First-principles data

1. WVO$_{4}$ (Cmmm), ferromagnetic order: r²SCAN mean density of states in a window of roughly ±0.4 eV centred on E$_{F}$ 0.329 states/eV per atom, degree of spin polarisation around E$_{F}$ 70.28 %, maximum local spin moment 1.464 μB
2. PtCoNi2 (R3m): EAM (force field) Hill shear modulus 60.88 GPa, Hill Young's modulus E$_{H}$ 164.1 GPa, elastic modulus C$_{11}$ 279.0 GPa, elastic modulus C$_{12}$ 142.2 GPa, elastic modulus C$_{13}$ 120.9 GPa, elastic modulus C$_{33}$ 290.7 GPa